Q: What does PBE+D3(BJ) give for Sc2Te2ClI [P3m1]?
A: The cell volume per atom is 29.6 Å³/atom.

Q: What does GGA-PBEsol give for Sn2TiSi3O12 [P2]?
A: The cell volume per atom is 15.1 Å³/atom.